First-principles data

| formula | symmetry | functional | n(Ir 5d) per atom summed over filled states | centre of gravity of the occupied Ir 5d states with respect to the Fermi energy [eV] | n(Ge 4s) per atom summed over filled states | centre of gravity of the occupied Ge 4s states with respect to the Fermi energy [eV] | n(Ge 4p) per atom summed over filled states | centre of gravity of the occupied Ge 4p states with respect to the Fermi energy [eV] |
|---|---|---|---|---|---|---|---|---|
| orthorhombic Mg2Ir2Ge | Immm, No. 71 | r2SCAN | 8.4 | -2.88 | 1.5 | -9.64 | 3.0 | -4.61 |